Simulation summary

Rh (Fm-3m), free-standing 0.88 nm thick (111) film, 4 atomic layers
functional: RPBE on rescaled r2SCAN geometries
remark: not checked against measurements
excess energy with respect to bulk at 0 K: 0.361 eV atom⁻¹
(E − E_bulk)/A at 0 K (A the nominal surface area): 1.80 J/m2

TaN (tantalum nitride) (P6̄m2), H randomly substituted for N, 2.9 defects per 100 lattice sites, i.e. 6% of the N sublattice
functional: LDA on PBEsol geometries
electronic density of states at the Fermi energy, N(E_F): 0.24 states/(eV atom)

hydroxyl-covered monoclinic HfO₂(1̄11) with OH densities of 2.3 nm⁻² (terminal) and 2.3 nm⁻² (bridging), surface Hf atom (bonded to 6 O, and to C of the adsorbate; 1.6 Å below the adsorbate-free surface's top heavy atom) beside intact adsorbed hexafluorobutadiene, coverage = 0.76/nm2
functional: HSE06 ΔSCF on r2SCAN+rVV10 geometries
remark: its lab check passed, but had no case like this; a bond of the surface opens; less sure for a transition metal in a compound
ΔE_B(Hf 4f7/2) relative to the substrate line: -0.29 eV

In-Ga-Zn oxide (amorphous, 2:1:1 metal atomic ratio), O atom (neighbours Ga at 1.84 Å (which has 4 O), Zn at 2.00 Å (4 O), In at 2.27 Å (5 O), In at 2.29 Å (5 O); 2.46 Å from the defect) at an O vacancy (charge +1; the missing O was bonded to 3 In and 1 Ga; nearest metals In at 1.9 Å, In at 2.0 Å, Ga at 2.4 Å, In at 2.8 Å and Zn at 3.3 Å)
functional: HSE06 on r2SCAN geometries
remark: a learned potential made the glass; it may ionize in a larger cell; this form is never the stable one in HSE06
integrated s spin density within the atom's PAW sphere: 0.008 electrons
p contribution to the atom's net spin in its projector augmented-wave (PAW) sphere: 0.037 electrons